DFT results

O vacancy with 2 added F atoms near the amorphous HfO<sub>2</sub>/amorphous In<sub>3</sub>GaZn<sub>2</sub>O<sub>8</sub> interface, 0.5 angstroms inside the In<sub>3</sub>GaZn<sub>2</sub>O<sub>8</sub> (amorphous) from interface 2 by DFT-HSE06 (remark: one site in one model; the defect moves or rebonds away from this site; a lower structure may be missing; not checked against measurements) → binding energy relative to 2 separated F interstitials 5.4 Å deep in amorphous In<sub>3</sub>GaZn<sub>2</sub>O<sub>8</sub> (positive for binding), with the Fermi level at the a-In<sub>3</sub>GaZn<sub>2</sub>O<sub>8</sub> VBM 2.74 eV, interstitial-F binding energy (positive if bound) relative to 2 separate F_i 5.4 Å into amorphous In<sub>3</sub>GaZn<sub>2</sub>O<sub>8</sub>, Fermi energy at the a-In<sub>3</sub>GaZn<sub>2</sub>O<sub>8</sub> gap center 2.74 eV